{"formula": "AuCu2", "sg": "P-3m1", "case": "-3% uniaxial strain along [0001], other dimensions held", "xc": "DFT-LDA", "remark": "doubtful", "total energy per atom referenced to zero strain [meV per atom]": 11.83}
{"formula": "sarcopside-type Ni3P2O8", "case": "uniaxially strained by +3% along [010]", "xc": "PET-OMat-S (machine-learned potential)", "total energy per atom referenced to zero strain [meV per atom]": 5.417, "tension-positive uniaxial stress [GPa]": 5.252}
{"formula": "Na2Li3F5", "sg": "I4/mmm", "case": "+1.5% biaxial strain in the (001) plane", "xc": "DFT (PBEsol)", "total energy per atom referenced to zero strain [meV per atom]": 1.548, "mean in-plane normal stress in the tension-positive convention [GPa]": 1.601}
{"formula": "InGaAl2N4", "sg": "P3m1", "case": "-1% uniaxial strain along [1-100]", "xc": "PET-OMAD-S (machine-learned potential)", "total energy per atom referenced to zero strain [meV per atom]": 0.908, "tension-positive uniaxial stress [GPa]": -2.391}
{"formula": "YAl3O6", "sg": "C2/m", "case": "under biaxial strain of -1.5% in the (001) plane", "xc": "MACE-MPA-0 (machine-learned potential)", "total energy per atom referenced to zero strain [meV per atom]": 5.529, "mean in-plane normal stress in the tension-positive convention [GPa]": -5.137}
{"formula": "cubic perovskite CsCdF3", "sg": "Pm-3m", "case": "+1% biaxial strain in the (111) plane", "xc": "DFT (PBEsol)", "total energy per atom referenced to zero strain [meV per atom]": 0.870, "mean in-plane normal stress in the tension-positive convention [GPa]": 0.869}
{"formula": "CdInAlO4", "sg": "Imma", "case": "under +2.25% shear between [001] and [100]", "xc": "DFT (PBE)", "total energy per atom referenced to zero strain [meV per atom]": 1.590, "stress in shear [GPa]": 1.762}
{"formula": "In4Ga2P3As3", "sg": "Cm", "case": "uniaxially strained by +1% along [001]", "xc": "DFT (PBEsol)", "total energy per atom referenced to zero strain [meV per atom]": 0.466, "tension-positive uniaxial stress [GPa]": 0.633}
{"formula": "andalusite (Al2SiO5)", "case": "uniaxially strained by +3% along [001]", "xc": "MACE-MPA-0+D3(BJ) (machine-learned potential)", "total energy per atom referenced to zero strain [meV per atom]": 7.834, "tension-positive uniaxial stress [GPa]": 7.660}
{"formula": "Sn2Si4C5Ge", "sg": "P3m1", "case": "under biaxial strain of +1.2% in the (10-10) plane", "xc": "SevenNet-0 (machine-learned potential)", "total energy per atom referenced to zero strain [meV per atom]": 3.204, "mean in-plane normal stress in the tension-positive convention [GPa]": 3.048}
{"formula": "tungsten sulfide selenide (WSeS)", "sg": "P-3m1", "case": "uniaxially strained by +2.4% along [1-100]", "xc": "PET-OMat-S+D3(BJ) (machine-learned potential)", "total energy per atom referenced to zero strain [meV per atom]": 6.411, "tension-positive uniaxial stress [GPa]": 4.529}
{"formula": "Ga2Al5As7", "sg": "C2", "case": "ε_biax = +3% in the (100) plane, all other strains zero", "xc": "DFT (PBEsol)", "remark": "doubtful", "total energy per atom referenced to zero strain [meV per atom]": 19.86}
{"formula": "ordered ZnSe0.5Te0.5", "sg": "P-4m2", "case": "uniaxially strained by +2% along [110]", "xc": "DFT (PBE)", "total energy per atom referenced to zero strain [meV per atom]": 1.345, "tension-positive uniaxial stress [GPa]": 0.901}
{"formula": "Zr4Al2CN", "sg": "P-3m1", "case": "+2.4% biaxial strain in the (0001) plane, other dimensions held", "xc": "PET-OMAD-S (machine-learned potential)", "total energy per atom referenced to zero strain [meV per atom]": 17.22, "mean in-plane normal stress in the tension-positive convention [GPa]": 6.596}
{"formula": "zinc telluride (ZnTe)", "sg": "P6_3mc", "case": "under biaxial strain of +2% in the (0001) plane", "xc": "Stillinger-Weber (force field)", "total energy per atom referenced to zero strain [meV per atom]": 6.292, "mean in-plane normal stress in the tension-positive convention [GPa]": 1.818}
{"formula": "MgAl3B8", "sg": "Pmmm", "case": "under biaxial strain of +2.4% in the (001) plane", "xc": "PET-MAD-S 1.6 (machine-learned potential)", "total energy per atom referenced to zero strain [meV per atom]": 12.61, "mean in-plane normal stress in the tension-positive convention [GPa]": 9.507}
{"formula": "InGaAl2P4", "sg": "R3m", "case": "under biaxial strain of +1.5% in the (10-10) plane", "xc": "GFN1-xTB (tight binding)", "total energy per atom referenced to zero strain [meV per atom]": 4.117, "mean in-plane normal stress in the tension-positive convention [GPa]": 1.904}
{"formula": "Ga8P3NAs4", "sg": "R3m", "case": "under biaxial strain of +0.75% in the (0001) plane", "xc": "r2SCAN+D4", "total energy per atom referenced to zero strain [meV per atom]": 1.364, "mean in-plane normal stress in the tension-positive convention [GPa]": 1.443}
{"formula": "zinc-blende boron monophosphide", "sg": "F-43m", "case": "under biaxial strain of +1.6% in the (001) plane", "xc": "PW91", "total energy per atom referenced to zero strain [meV per atom]": 6.382, "mean in-plane normal stress in the tension-positive convention [GPa]": 5.794}
{"formula": "CoCu", "sg": "P6_3/mmc", "case": "uniaxially strained by +1.6% along [1-100]", "xc": "MEAM (force field)", "total energy per atom referenced to zero strain [meV per atom]": 1.696, "tension-positive uniaxial stress [GPa]": 2.924}
{"formula": "FeCo3Ni", "sg": "Cm", "case": "under biaxial strain of -2.25% in the (001) plane", "xc": "DFT (PBEsol)", "remark": "doubtful", "total energy per atom referenced to zero strain [meV per atom]": 12.73}
{"formula": "Li2Sn2C3", "sg": "R3m", "case": "under biaxial strain of +0.8% in the (0001) plane", "xc": "PET-OMAD-S (machine-learned potential)", "total energy per atom referenced to zero strain [meV per atom]": 1.157, "mean in-plane normal stress in the tension-positive convention [GPa]": 1.647}
{"formula": "TiRu3O8", "sg": "P2/m", "case": "under biaxial strain of -3% in the (001) plane", "xc": "SevenNet-l3i5 (machine-learned potential)", "total energy per atom referenced to zero strain [meV per atom]": 11.50, "mean in-plane normal stress in the tension-positive convention [GPa]": -5.101}
{"formula": "TiSiN", "sg": "I4_1md", "case": "under biaxial strain of +0.8% in the (001) plane", "xc": "MACE-MPA-0 (machine-learned potential)", "total energy per atom referenced to zero strain [meV per atom]": 0.796, "mean in-plane normal stress in the tension-positive convention [GPa]": 1.357}
{"formula": "ordered Sc0.8In0.2N", "sg": "Immm", "case": "ε_biax = +3% in the (001) plane, all other strains zero", "xc": "DFT (r2SCAN)", "total energy per atom referenced to zero strain [meV per atom]": 30.66, "mean in-plane normal stress in the tension-positive convention [GPa]": 13.54}
{"formula": "BaSrHf2O6", "sg": "Fm-3m", "case": "+1% biaxial strain in the (111) plane, other dimensions held", "xc": "DFT (PBE)", "total energy per atom referenced to zero strain [meV per atom]": 3.160, "mean in-plane normal stress in the tension-positive convention [GPa]": 3.609}
{"formula": "ordered W0.25Mo0.75N", "sg": "P3m1", "case": "under biaxial strain of -1.6% in the (0001) plane", "xc": "PET-OMat-S (machine-learned potential)", "total energy per atom referenced to zero strain [meV per atom]": 11.91, "mean in-plane normal stress in the tension-positive convention [GPa]": -12.07}
{"formula": "potassium trifluorocobaltate(II) (KCoF3)", "sg": "P4/mmm", "case": "uniaxial strain ∥ [110]: +1.6%, transverse dimensions constant", "xc": "MACE-MPA-0 (machine-learned potential)", "total energy per atom referenced to zero strain [meV per atom]": 1.023, "tension-positive uniaxial stress [GPa]": 1.422}
{"formula": "CoTa2O6", "sg": "P42/mnm", "case": "-0.75% uniaxial strain along [100]", "xc": "MACE-MPA-0 (machine-learned potential)", "total energy per atom referenced to zero strain [meV per atom]": 0.260, "tension-positive uniaxial stress [GPa]": -0.935}
{"formula": "MgSnSiO5", "sg": "Amm2", "case": "uniaxially strained by +0.8% along [001]", "xc": "DFT (PBE)", "total energy per atom referenced to zero strain [meV per atom]": 0.421, "tension-positive uniaxial stress [GPa]": 1.522}
{"formula": "MoSSe", "case": "sheet, -1% biaxial strain in its plane", "xc": "PET-OMAD-S (machine-learned potential)", "total energy per atom referenced to zero strain [meV per atom]": 2.755, "mean in-plane stress (σxx + σyy)/2 (negative in compression) [N/m]": -1.525}
{"formula": "CdAlGaS4", "sg": "P2", "case": "uniaxially strained by +1% along [100]", "xc": "SevenNet-0 (machine-learned potential)", "total energy per atom referenced to zero strain [meV per atom]": 0.247, "tension-positive uniaxial stress [GPa]": 0.342}